With PBEsol, we obtain for the indium cadmium gallium fluoride InCdGaF6 (#149) a volume per atom of 17 Å3/atom.

With r2SCAN, we obtain for SrPdAg4 intermetallic (#187) (-3% equibiaxial strain in (10-10), other strain components zero) a ⟨dNN⟩ of 2.796 angstrom, a d_min(Sr–first shell) of 3.164 angstrom and a maximum first-shell bond length around strontium of 3.568 angstrom.

With HSE06, we obtain for Ag2InAlS2Se2 (#1) a formation enthalpy of -0.7 eV per atom.

With HSE06, we obtain for Mn2N (dimanganese nitride) (#194) (+1.2% equibiaxial strain in (0001)) a lowest zone-centre optic mode frequency (negative when imaginary) of 167.9 cm^-1.